Computed values

[DFT (LDA)] trigonal ordered Mg0.5Zn0.5O(11-20) slab (P3m1), film 8.2 angstroms in thickness: electron affinity = 4.07 eV
[DFT-PBEsol] ordered Hf0.5Zr0.5O2, thin film exposing the (001) face, ~8 Å slab cut parallel to {101} of the tetragonal parent structure, with S occupying the outermost O sites: electron affinity = 4.89 eV